Computed values

formula, space group, case, method, A(¹³C) principal value (smallest in magnitude) [MHz], principal ¹³C hyperfine coupling constant of intermediate magnitude [MHz], ¹³C hyperfine principal value A_zz (largest in magnitude) [MHz], core-polarization contribution to the ¹³C isotropic hyperfine coupling constant [MHz]
4H-SiC, P6_3mc, "pair made of a Si antisite on the C site and a Si antisite on the C site, 4H polytype, charge +1, spin 1/2, on the hexagonal site of C and the hexagonal site of C, about Cs symmetry, nucleus: C with 4 Si at 1.87 to 1.90 Å, 3.22 Å from the atom with the most spin, mean of 2 alike", DFT-HSE06, 6.16, 6.36, 36.7, -11.7